Calculated properties

With DFT-r2SCAN, we obtain for TlBi3O4Br2 (space group Amm2) a shear elastic modulus of 21 GPa and a modulus of elasticity of 54 GPa.
Calculations on PrAl3(BO3)4 (space group R32) with DFT-HSE06 (remark: 4f levels left out) yield a calculated Eg of 7.1 eV.
Calculations on Gd2MgPtO6 (space group P2_1/c) with DFT-r2SCAN yield a B0 of 177 GPa.
With DFT-r2SCAN, we obtain for PuPt3 (space group Pm-3m) a max. atomic moment of 4.34 Bohr magnetons, a μ_0M_s of 0.72 T and an energetic preference for ferromagnetism over the lowest-lying alternative ordering of 141 meV per magnetic atom.
Calculations on La3BiO6 (space group R-3) with DFT-HSE06 yield a calculated minimum vertical gap between the valence and conduction bands of 3.97 eV.
Calculations on GaSnBi (space group Pnma) with r²SCAN+rVV10 yield an enthalpy of formation of 0.2 eV/atom.
With r²SCAN+rVV10, for the best-conducting or the mean polarisation, we obtain for Lu6FeBi2 (space group P-62m) (remark: above a zero of ε1 at 0.25 eV that is too damped to count) an energy of the lowest-lying plasmon mode for the most conducting or the mean polarization of 14.45 eV.
With r²SCAN+rVV10, we obtain for Sc4Se3S2 (space group C2/m) an enthalpy of formation of -2.0 eV/atom.
With DFT-r2SCAN, we obtain for Nd2MgTiO6 (space group P21/c) a crystallographic density Dx of 6.36 g/cm^3 and an energy relative to the most stable decomposition products of -26 meV per atom.
Calculations on Ca2ZrO4 (space group Pbca) with DFT-r2SCAN yield a crystallographic density Dx of 4.01 g/cm^3, an energy relative to the most stable decomposition products of 43 meV per atom and an E_coh per atom of 6.48 eV/atom.
With r²SCAN+rVV10, we obtain for FeTiSbO6 (space group P4_2nm) a quadrupole coupling eQV_zz of ¹²¹Sb of 1.90 mm/s.
With DFT-r2SCAN, we obtain for YZr2Ru3 (space group P-3m1) a magnetic moment of 0.0 μ_B/atom.
Calculations on CdZn3O4 (space group P3m1) with DFT-r2SCAN yield an enthalpy of formation of -1.5 eV/atom.
Calculations on Mn3FeGe2 (space group Amm2) with DFT-r2SCAN yield a crystallographic density Dx of 7.29 g/cm^3, an energy relative to the most stable decomposition products of 82 meV per atom, an E_coh per atom of 3.77 eV/atom and a N(EF) of 0.43 per eV per atom.
Calculations on AcAlO3 (space group Pm-3m) with r²SCAN, harmonic yield a highest lattice vibrational frequency from the r2SCAN meta-GGA of 727 1/cm, a min. cell-doubling phonon freq. (r2SCAN, imaginary as negative) of 84 1/cm, a band-edge frequency ratio f_upper/f_lower of the first phononic bandgap calculated with r2SCAN (1 if no gap exists) of 1 and a r²SCAN-calculated wavenumber of the octahedral tilting phonon (negative when imaginary) of 143 1/cm.
Calculations on Dy2Co5B4 (space group Fmmm) with DFT-r2SCAN (remark: 4f moments left out) yield a magnetic moment of 0.0 μ_B/atom.